reaction Ru(Me-amd)2(CO)2* → Ru(CH3NC(CH3)NCH2)(Me-amd)(CO)2* + H* on Al-terminated RuAl(100) precovered with 2.5 CH3 per nm², 1.61 nm² cell, Me-amd: N,N'-dimethylacetamidinate
functional: rev-vdW-DF2
remark: the barrier may be far too high, as the path may not begin at the reactant's lowest pose
C-H distance in the transition state (breaking bond): 1.50 Å
magnitude of the transition state's imaginary frequency (rigid slab): 1344 cm-1
net Bader charge on the adsorbate in the transition state: -2.39 e
zero-point correction to the forward barrier: -0.24 eV

step Rh(acac)(CO)2* → Rh(CH3C(O)CHC(CH2)O)(CO)2* + H* on the (211) surface of rhodium precovered with 7.9 O atoms per square nanometre, 1.78 nm² cell, acac: acetylacetonate
functional: rev-vdW-DF2
remark: the layer rearranges into a higher form than its reference, and a lower one may exist
C-H distance in the transition state (breaking bond): 1.55 Å
magnitude of the transition state's imaginary frequency (rigid slab): 932 cm-1
net Bader charge on the adsorbate in the transition state: 0.01 e
zero-point correction to the forward barrier: -0.18 eV

reaction Ru(EtCp)(dmpd)* → Ru(cyclo[C(CH2CH3)CCHCHCH])(dmpd)* + H* on Ru(10-15) precovered with 11.8 H per nm², 1.69 nm² cell, dmpd: 2,4-dimethylpentadienyl
functional: rev-vdW-DF2
remark: the barrier may be far too high, as the path may not begin at the reactant's lowest pose
C-H distance in the transition state (breaking bond): 1.54 Å
magnitude of the transition state's imaginary frequency (rigid slab): 748 cm-1
net Bader charge on the adsorbate in the transition state: -0.20 e
zero-point correction to the forward barrier: -0.24 eV

elementary step Ir(hfac)* + O* → Ir(CF3C(O)CC(CF3)O)* + OH* on the Ir(100) surface, hfac: hexafluoroacetylacetonate
functional: rev-vdW-DF2
C-H distance in the transition state (breaking bond): 1.52 Å
H-O distance in the transition state (forming bond): 1.13 Å
magnitude of the transition state's imaginary frequency (rigid slab): 939 cm-1
net Bader charge on the adsorbate in the transition state: -1.33 e
zero-point correction to the forward barrier: -0.16 eV